Calculated properties

When gaseous Co(EtCp)F (name: (ethylcyclopentadienyl)fluorocobalt) is calculated with ωB97M-V//ωB97X-D3(BJ) (remark: a ground state's spin is unsure; spin-contaminated), the energy of the relaxed cation relative to the cation at the neutral geometry is -0.24 eV.
When gaseous Cr(CO)4(SMe2) (name: tetracarbonyl(dimethyl sulfide)chromium) is calculated with ωB97M-V//ωB97X-D3(BJ) (remark: a ground state's spin is unsure), the energy of the relaxed cation relative to the cation at the neutral geometry is -0.41 eV.
We ran ωB97M-V//ωB97X-D3(BJ) on gaseous Sc(OEt)3 (name: triethoxoscandium) and found that its energy of the relaxed cation relative to the cation at the neutral geometry is -0.58 eV and its energy of the relaxed anion relative to the anion at the neutral geometry is -0.12 eV.
We ran ωB97M-V//ωB97X-D3(BJ) on gaseous Hf(NMe2)3(O2CH) (name: tris(dimethylamido)(formato)hafnium) and found that its energy of the relaxed cation relative to the cation at the neutral geometry is -0.78 eV.
We ran ωB97M-V//ωB97X-D3(BJ) on gaseous Fe(chd)(CO)3 (name: tricarbonyl(1,3-cyclohexadiene)iron) and found that its energy of the relaxed cation relative to the cation at the neutral geometry is -0.70 eV.
When gaseous SbCl3(NHMe2) (name: trichloro(dimethylamine)antimony) is calculated with ωB97M-V//ωB97X-D3(BJ), the cation relaxation energy, E(relaxed) − E(at neutral geometry), for a cation in loosely bound fragments is -1.08 eV and the energy of the relaxed anion relative to the anion at the neutral geometry is -1.49 eV.
We ran ωB97M-V//ωB97X-D3(BJ) on gaseous AsH(OiPr)2 (name: diisopropoxyarsine) and found that its energy of the relaxed cation relative to the cation at the neutral geometry is -0.91 eV.
We ran ωB97M-V//ωB97X-D3(BJ) on gaseous Te(NHMe)(NEtMe) (name: (ethylmethylamido)(methylamido)tellurium) (remark: the ion is at best metastable) and found that its energy of the relaxed cation relative to the cation at the neutral geometry is -0.84 eV.
We ran ωB97M-V//ωB97X-D3(BJ) on gaseous PtMe3(NH2) (name: amidotrimethylplatinum) and found that its energy of the relaxed cation relative to the cation at the neutral geometry is -0.69 eV and its energy of the relaxed anion relative to the anion at the neutral geometry is -1.07 eV.
When gaseous BMe2(SiMe3) (name: dimethyl(trimethylsilyl)borane) is calculated with ωB97M-V//ωB97X-D3(BJ), the energy of the relaxed cation relative to the cation at the neutral geometry is -0.90 eV.
We ran ωB97M-V//ωB97X-D3(BJ) on gaseous SbCl2(NiPr2) (name: dichloro(diisopropylamido)antimony) (remark: the ion is at best metastable) and found that its energy of the relaxed cation relative to the cation at the neutral geometry is -0.51 eV.
We ran ωB97M-V//ωB97X-D3(BJ) on gaseous TeCl(OtBu) (name: (tert-butoxo)chlorotellurium) and found that its energy of the relaxed cation relative to the cation at the neutral geometry is -0.16 eV and its energy of the relaxed anion relative to the anion at the neutral geometry is -1.47 eV.
We ran ωB97M-V//ωB97X-D3(BJ) on gaseous Nb(O)H(OiPr)2 (name: hydridodiisopropoxooxoniobium) and found that its E(cation//rearranged cation) − E(cation//neutral) is -3.41 eV.
We ran ωB97M-V//ωB97X-D3(BJ) on gaseous La(iPr-fmd)3 (name: tris(N,N'-diisopropylformamidinato)lanthanum) and found that its energy of the relaxed cation relative to the cation at the neutral geometry is -0.43 eV.
We ran ωB97M-V//ωB97X-D3(BJ) on gaseous LaCl2(NEt2) (name: dichloro(diethylamido)lanthanum) and found that its energy of the relaxed cation relative to the cation at the neutral geometry is -0.80 eV and its energy of the relaxed anion relative to the anion at the neutral geometry is -0.10 eV.